{"formula": "amorphous SiO2 with 4.1 F per nm², with adsorbed MoOCl4", "case": "coverage 0.69 per nm², intact", "xc": "r2SCAN+rVV10", "remark": "one small patch, and a learned potential made the glass; the surface is metastable, as it has a lower form; at best metastable, as a reacted form is lower in r2SCAN+rVV10", "shortest nonbonded distance from adsorbate Mo to surface O [Å]": 3.41, "largest change in Mo-Cl bond length on adsorption [Å]": 0.005, "largest change in Mo-O bond length on adsorption [Å]": -0.003}